Formula & Case & Theory & Calculated band gap [eV] \\
\hline
α-sodium aluminum dioxide & (0001) in-plane biaxial strain of -2.4% & GW (G0W0 from PBEsol) & 7.67 \\